Calculated properties

1. hydrogen interstitial (H_i) in amorphous InGaZnO₄, charge state +1, hydroxyl group, O–Zn bonds 1.99 and 2.31 Å, O–In bond 2.18 Å, nearest H···O contact 2.0 Å: r2SCAN (remark: a learned potential made the glass; this method's wavenumbers just missed their lab check) ν_O-H (harmonic) 3482 cm-1, oxygen–hydrogen bond length 0.978 angstrom, Bader charge of the hydrogen atom 0.58 e
2. H interstitial in 2:1:2 (In:Ga:Zn) amorphous In-Ga-Zn oxide, -1 charge state, OH with O bonded to In×2 (2.22/2.25 Å) and Zn (2.26 Å), d(H···O) = 1.68 Å to the next O: r2SCAN (remark: a learned potential made the glass; this method's wavenumbers just missed their lab check) ν_O-H (harmonic) 3104 cm-1, oxygen–hydrogen bond length 0.995 angstrom, Bader charge of the hydrogen atom 0.60 e
3. interstitial H in amorphous In-Ga-Zn oxide (In:Ga:Zn = 1:2:1), charge -1, as a hydroxyl whose O is bonded to Ga at 1.90 Å, Zn at 2.13 Å, Zn at 2.18 Å, with the next O 2.14 Å from H: r2SCAN (remark: a learned potential made the glass; this method's wavenumbers just missed their lab check) ν_O-H (harmonic) 3519 cm-1, oxygen–hydrogen bond length 0.978 angstrom, Bader charge of the hydrogen atom 0.61 e
4. interstitial H in amorphous Ga-Zn oxide (Ga:Zn = 1:5), charge -1, as a hydroxyl whose O is bonded to Zn at 1.95 Å, Zn at 2.06 Å, Zn at 2.17 Å, with the next O 1.73 Å from H: r2SCAN (remark: a learned potential made the glass; this method's wavenumbers just missed their lab check) ν_O-H (harmonic) 3018 cm-1, oxygen–hydrogen bond length 1.000 angstrom, Bader charge of the hydrogen atom 0.61 e